Task: estimate the HSE06 hybrid DFT result for Ga substituting for Ge in Ti5Ge3 (P-31m) (1 in 18).
Answer: D(E) averaged from about 0.4 eV below to about 0.4 eV above E_F 0.428 states/eV per atom

Q: What does HSE06 hybrid DFT give for BaOsF6 (R-3m) (remark: doubtful)?
A: The direction-averaged hole mass m_h (harmonic mean) is 7.739 m_0.

Task: estimate the DFT (PBEsol) result for a neutral Al vacancy (site 3 of 6) in Ti4NiAgAl6 (Imm2) (24-atom cell).
Answer: D(E) averaged from about 0.4 eV below to about 0.4 eV above E_F 0.805 states/eV per atom

Task: estimate the DFT (PBEsol) result for the Ge(Cr) defect in PbCr2Tl2O8 (#166) (substituted fraction x = 1/4) (remark: doubtful).
Answer: theoretical maximum bandgap in the neighbourhood of the Fermi energy 0.849 eV

Q: What does HSE06 hybrid DFT give for the (11-20) surface of BaSiF6 (#166) (film thickness 3.6 Å)?
A: The surface energy γ is 0.28 J/m².

Q: What does r2SCAN meta-GGA give for a slab model of the (10-10) surface of Pd2LaMgGe2 (roughly 8 angstroms thick, using the ordered phase's crystallographic axes, outermost palladium atoms replaced by platinum) (remark: doubtful)?
A: The vacuum work function is 3.65 eV.

Q: What does PET-OMat-S+D3(BJ) (machine-learned potential) give for ordered AlGaSe2Te0.5S0.5 (#1)?
A: The S-wave velocity of the polycrystalline material is 2.136 km/s and the Θ_D (elastic) is 234.0 K.

Task: estimate the DFT (PBEsol) result for the V(Cu)^{×} defect in Al8Cu4La (#71) (calculated in a cell of 26 atoms).
Answer: D(E) averaged from about 0.4 eV below to about 0.4 eV above E_F 0.297 states/eV per atom

Task: estimate the r2SCAN meta-GGA result for ZnLi2SiSeSTe2 (#1) (remark: doubtful).
Answer: conduction-band effective mass 0.31 m_0

Q: What does HSE06 hybrid DFT give for the (101) surface of scheelite-type LuVO4 (I41/a) (13.5 Å film)?
A: The electron affinity (EA) is 2.56 eV.

Task: estimate the HISS result for the (001) surface of Sn3GaSc2 (#141) (film thickness 7.5 Å) (remark: doubtful: it includes the strain energy of another functional's geometry).
Answer: surface energy γ 1.07 J/m²

Q: What does TM give for the (001) surface of Pt (film thickness 9.8 Å)?
A: The D(E) averaged from about 0.2 eV below to about 0.2 eV above E_F is 1.733 states/eV per atom.